Calculated properties

rev-vdW-DF2 run on solid Sn(C8H14NS2)2(Me)2 (C8H14NS2 has SMILES CN(C(=S)[S-])C1CCCCC1), 4 formula units per primitive unit cell of the Pnma molecular crystal finished: mean Sn-S bond length = 2.581 Å, mean Sn-C bond length = 2.157 Å, shortest intermolecular H-H contact = 2.05 Å, shortest intermolecular C-H contact = 2.66 Å, shortest intermolecular N-H contact = 2.59 Å